DFT results

formula	system	functional	remark	result
otherwise H-terminated Si(001)-(2×1) with rebonded SB steps	reaction Si4H10(g) → Si2H5* + Si2H5* (dissociative adsorption) at two neighbouring rebonded atoms at a step's foot (bare Si and bare Si), 4.73 nm² slab cell	r2SCAN+rVV10	-	zero-point vibrational energy (ZPVE) correction to the barrier height, measured from the adsorbed state 0.00 eV; ΔE$_{ZPE}$ of the TS with respect to the separated reactants -0.03 eV; ZPE correction to the adsorption energy of the unreacted adsorbed state -0.03 eV; change in zero-point energy from the separated reactants to the product 0.03 eV
GB diffusion of Zn in fcc Al, Σ9 (221)[1$\bar{1}$0] symmetric tilt boundary	-	r2SCAN	this method missed its lab check	energy of substitutional Zn above the most favourable Zn configuration there 0.00 eV; energy of the Zn_Al–v_Al pair above the most favourable Zn configuration there 0.48 eV; energy of the Zn interstitial/interstitialcy relative to the lowest-energy Zn configuration there 0.32 eV